DFT results

At the LAK ΔSCF on r2SCAN geometries level, an O atom (neighbours Ga at 1.83 Å (which has 4 O), Zn at 1.92 Å (4 O), In at 2.09 Å (6 O)) in amorphous oxide with a metal composition of In:Ga:Zn = 2:3:1 (defect-free, melt-quenched sample 7) (remark: not checked against measurements; a learned potential made the glass) shows a ΔE_B(O 1s) with respect to the pristine-film O average of -0.09 eV.

According to ωB97X-D3(BJ), the O-atom transfer PtCl₂(CO)₂(g) + N₂O(g) → PtOCl₂(CO)₂(g) + N₂(g) has a transition-state entropy relative to the separated reactants at 298 K and 1 bar for the triplet pathway of -119.4 J/(mol K) and a ZPE(TS) − ZPE(separated reactants) for the triplet channel of -10.4 kJ/mol.